Compound  Case  Method  Remark  Contribution of the assigned motion to the band [%]
OH-terminated α-cristobalite SiO2(101) with 4.9 single Si-OH groups per nm²  band of the bend of OH bonded to Si (mixed with the Si-O stretch of OH bonded to Si; motion of the slab's own bonds; the 2nd highest in wavenumber of 3 such; one mode per cell) at the reacting site after the step Ta-O-H* + HfCl4 → Ta-O-HfCl3* + HCl (earlier: TaCl5 binds at O-H and loses Cl as HCl, then H2O replaces the grafted group's Cl with OH, releasing HCl (four times)), cell area 1.6 nm²  r2SCAN+rVV10  the product may have lower forms  45